Computed values

The reaction O-H* + Ru(EtCp)2 → O-Ru(EtCp)* + EtCpH (Ru(EtCp)2 = bis(ethylcyclopentadienyl)ruthenium) at a full inhibitor layer of acetylacetone (enol) (bound by Hacac → C5H7O2* + H*; 0.7 per nm²) on amorphous SiO2 with 4.1 OH per nm² (1.45 nm² cell) was studied in r2SCAN+rVV10 (remark: not checked against measurements; one patch of a glass that a learned potential made; the slab has a lower form), where its ΔE‡ relative to the separated reactants equals 0.93 eV, its E$_{a}$ from the adsorbed state equals 1.99 eV, its energy change of reaction from isolated reactants to adsorbed products equals -0.26 eV and its reaction energy between isolated reactants and isolated products equals 1.93 eV.